DFT results

We ran DD-PBE0 on HSE06 geometries on the sulfur-sulfur pair (S(C)–S(C)) in cubic diamond (carbon) (charge -1, spin 1/2, about Cs symmetry, nucleus: S with 6 C at 1.66 to 2.10 Å and 1 S at 2.35 Å, part of the defect and with the most spin) and found that its quadrupole coupling eQVzz/h of ³³S is 32.0 MHz and its net spin on the atom (in its Voronoi cell) is 0.277 electrons.
We ran DD-PBE0 on HSE06 geometries on Ga on Al's site next to S on N's site in wurtzite AlN (P63mc) (charge 0, spin 1/2, about Cs symmetry, nucleus: S with 3 Al at 2.21 to 2.25 Å and 1 Ga at 2.36 Å, part of the defect, 2.36 Å from the atom with the most spin) and found that its quadrupole coupling eQVzz/h of ³³S is -0.29 MHz and its net spin on the atom (in its Voronoi cell) is -0.002 electrons.
When substitutional sulfur on the oxygen site (S(O)) in rutile tin(IV) oxide (P42/mnm) (charge +1, spin 1/2, about C2v symmetry, nucleus: S with 3 Sn at 2.36 to 2.40 Å, part of the defect and with the most spin) is calculated with r²SCAN on HSE06 geometries (remark: this charge is never the stable one), the quadrupole coupling eQVzz/h of ³³S is -25.9 MHz and the net spin on the atom (in its Voronoi cell) is 0.693 electrons.
We ran PBEsol on HSE06 geometries on substitutional sulfur on the oxygen site (S(O)) in beta-gallium sesquioxide (charge +3, spin 1/2, on the O site with 3 Ga at a mean 1.91 Å, about C1 symmetry, nucleus: S with 1 O at 1.58 Å and 2 Ga at 2.36 to 2.51 Å, part of the defect and with the most spin) (remark: this charge is never the stable one) and found that its quadrupole coupling eQVzz/h of ³³S is 38.1 MHz and its net spin on the atom (in its Voronoi cell) is 0.504 electrons.